Al2B2N3P [No. 8] by DFT-PBE => volume 11.6 Å³/atom
PtS2 [No. 164], sheet, 1 ML by hybrid DFT (HSE06) => computed smallest direct gap 2.866 eV
BiLiCl4 [No. 12], sheet, 1 ML by PET-OMAD-S+D3(BJ) (machine-learned potential) => formation energy -1.28 eV/atom
Nb2W2MoS10, Sb substituting for S (site 4 of 5) in a sheet, 1 in 20 by DFT (r2SCAN) => lattice constant a 3.268 Å, lattice constant b 14.19 Å, height between the outermost atoms 3.682 Å, mean distance from the doped site to its 3 nearest neighbours 2.849 Å, change in area per atom -0.158 %
CoFeTe2 [No. 115], sheet, 3-layer stack by rev-vdW-DF2 (remark: doubtful) => mean distance to the nearest neighbour 2.465 Å, height between the outermost atoms 15.10 Å, mean spacing of the layers 5.967 Å
AlGa2PAs2 [No. 119] by PW91 => hole mass (harmonic mean over directions) 0.178 m_e
Cd2ZnSeTe2 [P3m1], As substituting for Se, 1 in 4 by DFT-PBEsol => substitution energy 1.72 eV
WMoSe4 [C2/m], sheet, 2 layers by DFT (LDA) => cleavage energy 0.30 J/m2
AlScYLaO6 [No. 146] by DFT-PBE (remark: doubtful) => hole mass (harmonic mean over directions) 1.064 m_e
Al2InScN4 [No. 156], neutral vacancy on the scandium sublattice, relative to the pure elements, supercell of 32 atoms by vdW-DF-C09 (remark: doubtful: it includes the strain energy of another functional's geometry) => formation energy 10.15 eV
SiC [Amm2], neutral C vacancy (next to 2 C), under +3% of biaxial strain in the (001) plane (on the ordered crystal's own axes), 32-atom cell, Si-rich by DFT-PBE (remark: doubtful: it includes the strain energy of another functional's geometry) => formation energy 1.92 eV
In5P4Sb [No. 119] by DFT-PBEsol => bulk modulus 60 GPa
alpha′-FeCo, neutral cobalt antisite on the iron site, Co-rich environment, 32 atoms per supercell by PET-OMat-S (machine-learned potential) => formation energy 0.17 eV
Ga2Sc2InYN6 [No. 5] by DFT-PBE => mean electron effective mass 0.21 m_e
rutile HfO2, (001) face, film 8.0 angstroms in thickness by HSE06@PBE => electron affinity 1.66 eV; vs observed: HfO2 (phase not stated): electron affinity 2.5 eV
MoVTaO8, sheet by DFT (r2SCAN) => formation energy -2.36 eV/atom